Simulation summary

Zn2SnO4 (P4122) with Hf on 12.5% of the Zn sites (3.1×10²¹ cm⁻³), periodic array of neutral dopants, site beside 6 O, at the undoped r2SCAN lattice, site symmetry 1, no spin-orbit coupling; r²SCAN (remark: not checked against measurements; another form is close in energy, and other methods may prefer it); average energy above the valence band maximum of the Hf d level in the conduction band 5.56 eV; Hf d-band minimum in the conduction band (relative to EV) 4.53 eV; highest energy of the Hf d manifold in the CB relative to the VB edge 6.63 eV; electron filling of the hafnium d level resonant with the conduction band 0.0 %; fraction of the conduction-band Hf d level localized on Hf 43 %